Simulation summary

Formula  Space group  Case  Functional  Defect formation energy [eV]
ordered Zr₀.₅Ti₀.₅N  P3m1, No. 156  neutral zirconium vacancy (V(Zr)), 36-atom cell, from the pure elements  PET-OMat-S (machine-learned potential)  3.59